First-principles data

Task: estimate the LDA result for AgFeAsO4 (space group I-4).
Answer: net moment 0.6 μB/atom

Q: What does r²SCAN+D3(BJ) give for NbTiI6 (space group No. 12)?
A: The net moment is 0.1 μB/atom.

Task: estimate the GGA-PBEsol result for a (010) film of Fe5Ni (about 15 Å thick ({110} on the underlying cubic axes)) (remark: not the ground state; doubtful).
Answer: net moment 0.6 μB/atom

Task: estimate the r²SCAN result for the (100) surface plane of NiCrSrP2 (space group No. 119) (3.8 Å film).
Answer: net moment 0.6 μB/atom

Task: estimate the HISS result for the (11-20) surface plane of SnAlMn4C2 (space group No. 187) (5.9 Å film) (remark: not the ground state).
Answer: net moment 1.6 μB/atom

Q: What does HISS give for Ni3Au3Co (space group No. 44)?
A: The net moment is 0.7 μB/atom.

Task: estimate the LDA result for UPt3 (space group P63/mmc).
Answer: net moment 0.3 μB/atom

Task: estimate the r²SCAN result for the (100) surface plane of Co2CsS2 (space group No. 139) (5.6 Å film).
Answer: net moment 0.6 μB/atom

Task: estimate the r²SCAN result for Ni4Pd4Rh (space group No. 139).
Answer: net moment 0.7 μB/atom

Task: estimate the LAK result for MnTiBa2Se6 (space group No. 164).
Answer: net moment 0.3 μB/atom

Task: estimate the HLE16 result for V4MgS8 (space group No. 216).
Answer: net moment 0.5 μB/atom

Q: What does HISS give for the (001) surface of FeNi2 (space group Cmcm) (8.7 Å film) (remark: doubtful: the cells may be in different spin or electronic states, so their differences needn't come from the stated change)?
A: The net moment is 1.7 μB/atom.

Task: estimate the HSE result for the (110) surface plane of Al5Pd4Mn (space group No. 123) (4.3 Å film).
Answer: net moment 0.4 μB/atom

Task: estimate the r²SCAN result for the (311) surface plane of Mn3Ge (space group No. 221) (5.4 Å film).
Answer: net moment 2.9 μB/atom

Q: What does GGA-PBEsol give for the (101) surface of MnFe2Al3 (space group P4/mmm) (10.8 Å film) (remark: doubtful)?
A: The net moment is 0.6 μB/atom.

Task: estimate the GGA-PBEsol result for CsRbCdNiF6 (space group F-43m) (remark: not the ground state).
Answer: net moment 0.2 μB/atom